Computed values

gallium nitride (GaN), Fe_i defect, charge +1, spin 3/2, about C3v symmetry, nucleus: Ga with 4 N at 1.94 to 1.97 Å, 4.06 Å from the atom with the most spin, mean of 3 alike; DD-PBE0 on HSE06 geometries; ⁶⁹Ga nuclear quadrupole coupling eQV_zz/h: 7.60 MHz; net spin within the atom's Voronoi cell: 0.005 electrons
beta-Ga2O3 (C2/m), Co on Ga's site, charge +1, spin 1/2, on the Ga site with 6 O at a mean 2.00 Å, about Cs symmetry, nucleus: Ga with 6 O at 1.92 to 2.13 Å, 3.09 Å from the atom with the most spin, mean of 2 alike; PBEsol on HSE06 geometries; ⁶⁹Ga nuclear quadrupole coupling eQV_zz/h: 9.72 MHz; net spin within the atom's Voronoi cell: 0.001 electrons
monoclinic IGZO (InGaZnO4) (#10), Li_Zn defect, Ga and Zn ordered in rows, charge +1, spin 1, about C1 symmetry, nucleus: Ga with 4 O at 1.84 to 1.87 Å, 2.66 Å from the atom with the most spin; HSE06; ⁶⁹Ga nuclear quadrupole coupling eQV_zz/h: 8.27 MHz; asymmetry parameter η: 0.33; net spin within the atom's Voronoi cell: -0.004 electrons; spin-up minus spin-down s occupation in the atom's PAW sphere: -0.002 electrons; p-orbital spin population in the atom's PAW sphere: -0.004 electrons; d-orbital spin population in the atom's PAW sphere: 0.001 electrons